DFT results

| Compound | Symmetry | System | Theory | Ionization energy [eV] |
|---|---|---|---|---|
| BiCsF₆Hg | P312, #149 | (11-20)-oriented surface, 12.5 Å thick | r2SCAN+D4 | 6.85 |